Calculated properties

VWC (P31m) by DFT (r2SCAN) => phonon contribution to the basal-plane electrical resistivity at 300 K 41.89 micro-ohm cm, phonon-induced electrical resistivity in the c direction at 300 K 32.36 micro-ohm cm, electron-phonon coupling parameter 0.589, electron mean free path at 300 K 3.377 nm
Pt2Au (I4/mmm) by DFT (PBEsol) => phonon contribution to the basal-plane electrical resistivity at 300 K 9.968 micro-ohm cm, phonon-induced electrical resistivity in the c direction at 300 K 11.32 micro-ohm cm, electron-phonon coupling parameter 0.345, electron mean free path at 300 K 8.030 nm